LAK predicts that the La-Zn-Al compound LaZnAl in Imm2, No. 44 has a density of states within about 0.4 eV of the Fermi level of 0.486 states/eV per atom. r2SCAN gives W2CuRuIr2Rh2 in C222, No. 21 a density of states within about 0.4 eV of the Fermi level of 0.601 states/eV per atom, a highest zone-centre vibration of the computed cell of 234.1 cm⁻¹ and an energy of mixing from WCuIrRh and WRuIrRh in the I-4m2 structure of 21.09 meV/atom. HSE06 predicts that BaSrPdO2Se in I4/mmm, No. 139 has a density of states within about 0.4 eV of the Fermi level of 0.185 states/eV per atom, a shear modulus (Hill average) of 36.58 GPa, a Young's modulus (Hill average) of 94.11 GPa, an elastic constant C11 of 169.5 GPa, an elastic constant C12 of 78.34 GPa and an elastic constant C13 of 25.36 GPa. BEEF-vdW gives the hafnium zirconium tantalum nitride Hf3ZrTa4N4 in I4mm, No. 107 a density of states within about 0.4 eV of the Fermi level of 0.480 states/eV per atom and an energy of mixing from ZrTaN and HfTaN in the P4/nmm structure of 1.274 meV/atom. r2SCAN gives Fe2SnGe in Immm a density of states within about 0.4 eV of the Fermi level of 0.595 states/eV per atom. LAK predicts that the chromium tungsten silicide CrWSi4 in F222, No. 22 has a density of states within about 0.4 eV of the Fermi level of 0.260 states/eV per atom. PBEsol predicts that the Cr-Ru compound CrRu3 in Pm-3m, No. 221 has a density of states within about 0.4 eV of the Fermi level of 1.149 states/eV per atom and a highest zone-centre vibration of the computed cell of 264.3 cm⁻¹. r2SCAN gives the zirconium vanadium carbide Zr2VC3 in P4/mmm, No. 123 (lattice parameters set to Ta2VC3 values) a density of states within about 0.4 eV of the Fermi level of 0.324 states/eV per atom. LDA predicts that the Pd-Ni compound PdNi4 in I4/m, No. 87 has a density of states within about 0.4 eV of the Fermi level of 1.599 states/eV per atom, a spin polarisation near the Fermi level of -59.17 % and a largest spin moment on one atom of 0.650 μB. r2SCAN gives Rh3CuAl2 in P4/mmm a density of states within about 0.4 eV of the Fermi level of 0.549 states/eV per atom. vdW-DF3-opt2 predicts that the Cu-In-Sn compound Cu10InSn in C2/m, No. 12 has a density of states within about 0.4 eV of the Fermi level of 0.286 states/eV per atom. PBEsol predicts that the Nb-Cu-Al-In compound Nb8Cu2AlIn in P422, No. 89 has a density of states within about 0.4 eV of the Fermi level of 0.870 states/eV per atom, a shear modulus (Hill average) of 78.03 GPa, a Young's modulus (Hill average) of 203.6 GPa, a highest zone-centre vibration of the computed cell of 422.2 cm⁻¹, an energy of mixing from Nb4CuIn and Nb4CuAl in the I422 structure of -9.417 meV/atom and a Poisson's ratio (Hill average) of 0.304. HSE06 gives the Ag-Pt compound AgPt in P4/mmm, No. 123 (1:1 superlattice) a density of states within about 0.4 eV of the Fermi level of 0.385 states/eV per atom. r2SCAN predicts that BaSrAu4Ag2Zn4 in C2/m, No. 12 has a density of states within about 0.4 eV of the Fermi level of 0.354 states/eV per atom. r2SCAN predicts that Sr3Ca3CoCu2Al3 in Cm, No. 8 has a density of states within about 0.4 eV of the Fermi level of 0.847 states/eV per atom. HSE06 gives HfPtSe2Te2 in C2/m, No. 12 a density of states within about 0.4 eV of the Fermi level of 0.137 states/eV per atom. vdW-DF-cx gives the Ni-Au-Pd compound NiAu5Pd2 in C222, No. 21 a density of states within about 0.4 eV of the Fermi level of 0.880 states/eV per atom. PBEsol predicts that the Sc-Hf-Zr compound Sc9Hf2Zr in Immm, No. 71 (uniaxially strained by -1.5% along [010]) has a density of states within about 0.4 eV of the Fermi level of 1.468 states/eV per atom, an energy relative to the unstrained cell of 0.537 meV/atom and a uniaxial stress, positive in tension of -0.807 GPa. HSE06 gives the Ce-Y-Ag compound CeY3Ag2 in P4/mmm, No. 123 (remark: doubtful: the average over energy may be far from the value at the Fermi level itself, and can even change the other way) a density of states within about 0.4 eV of the Fermi level of 0.815 states/eV per atom. HSE06 predicts that yttrium monosilicide (YSi) in P2_1/m, No. 11 has a density of states within about 0.4 eV of the Fermi level of 0.413 states/eV per atom. HSE06 predicts that the niobium zirconium titanium nitride NbZr4TiN6 in P4mm, No. 99 has a density of states within about 0.4 eV of the Fermi level of 0.305 states/eV per atom. HSE06 gives the barium tantalum oxide BaTaO3 in P4/mmm, No. 123 a density of states within about 0.4 eV of the Fermi level of 0.204 states/eV per atom. LDA gives the Pd-Cd compound PdCd2 in I4/mcm, No. 140 (lattice parameters set to PdIn2 values) a density of states within about 0.4 eV of the Fermi level of 0.317 states/eV per atom. PBEsol gives the titanium tin indium oxide TiSn5In2O2 in I4/mmm, No. 139 a density of states within about 0.4 eV of the Fermi level of 0.551 states/eV per atom, a shear modulus (Hill average) of 8.49 GPa, a Young's modulus (Hill average) of 24.30 GPa, a highest zone-centre vibration of the computed cell of 603.2 cm⁻¹, a Poisson's ratio (Hill average) of 0.432 and a longitudinal speed of sound in a polycrystal of 3.250 km/s. rVV10 predicts that Zr2SnPtSe8 in P3m1 (+3% biaxial strain in the (0001) plane, other dimensions held) has a density of states within about 0.4 eV of the Fermi level of 0.200 states/eV per atom, an energy relative to the unstrained cell of 18.76 meV/atom and a mean in-plane stress, positive in tension of 3.713 GPa. M11-L gives Ge2SSeTe2 in P3m1, No. 156 a density of states within about 0.4 eV of the Fermi level of 0.529 states/eV per atom. vdW-DF predicts that Y2Ru4Ge2AsP in Amm2 has a density of states within about 0.4 eV of the Fermi level of 0.436 states/eV per atom. PBEsol gives the Ag-Pt-Cu-Al compound Ag3PtCu2Al2 in Fmmm, No. 69 a density of states within about 0.4 eV of the Fermi level of 0.332 states/eV per atom, a shear modulus (Hill average) of 37.36 GPa, a Young's modulus (Hill average) of 103.5 GPa, a highest zone-centre vibration of the computed cell of 279.1 cm⁻¹, a Poisson's ratio (Hill average) of 0.385 and a longitudinal speed of sound in a polycrystal of 4.456 km/s. r²SCAN+SOC gives the molybdenum ruthenium silicide MoRu2Si in P4/mmm, No. 123 a density of states within about 0.4 eV of the Fermi level of 0.556 states/eV per atom. BEEF-vdW gives the magnesium gallium phosphide MgGaP in P4/nmm, No. 129 a density of states within about 0.4 eV of the Fermi level of 0.339 states/eV per atom. r2SCAN gives the W-Cu compound WCu in P-1, No. 2 a density of states within about 0.4 eV of the Fermi level of 0.606 states/eV per atom, a Drude plasma energy (mean over directions) of 5.089 eV and a resistivity times mean free path, ρλ (mean over directions) of 10.32 10⁻¹⁶ Ω m². HSE06 predicts that the In-Sn compound In7Sn2 in P-31m, No. 162 has a density of states within about 0.4 eV of the Fermi level of 0.408 states/eV per atom.